Computed values

LAK on r2SCAN geometries predicts that an In atom (bonded to 5 O; 3.38 Å from the defect) at an O vacancy holding one H (charge -1; as H on metal; the missing O was bonded to 2 In and 1 Ga; nearest metals Ga at 2.1 Å, Ga at 2.3 Å, In at 2.6 Å, In at 2.8 Å and In at 3.5 Å) in amorphous-phase InGaZnO₄ (remark: such values missed their lab check, which had only other elements; a learned potential made the glass; it may ionize in a larger cell; metals trap two of the electrons, and in HSE06 such forms are almost never as stable as charge +1) has a quadrupole coupling C_Q of ¹¹⁵In of -239 MHz.